Computed values

DFT (r2SCAN) gives MnPt7Ge2 (I4/mmm) a Mn-projected spin moment magnitude from a calculation with spin-orbit coupling of 4.17 Bohr magnetons.